Calculated properties

silver (Fm-3m), in shear on (001) along [100], other stresses relaxed
functional: GGA-PBEsol
remark: not checked against measurements
engineering shear strain γ at the ideal shear strength: 10.5 %

gas-phase dissociation InH2(NHMe)⁺ → InH2⁺ + NHMe
functional: ωB97M-V//ωB97X-D3(BJ)
remark: not checked against measurements
D(0 K): 1.79 eV

the gas-phase reaction FeF2 → FeF + F
functional: ωB97M(2)//PBE0-D3(BJ)
remark: a ground state's spin is unsure
BDE at 298 K: 551.3 kJ/mol

reaction AlCpCl2* → AlCl2* + (Cp)* on Al/Co-terminated CoAl(110)
functional: optB88-vdW//rev-vdW-DF2
remark: the same calculation in rev-vdW-DF2 missed its lab check
intrinsic activation energy of the surface step, from the adsorbed reactant: 0.59 eV
apparent activation energy relative to the gas-phase reactant: -2.41 eV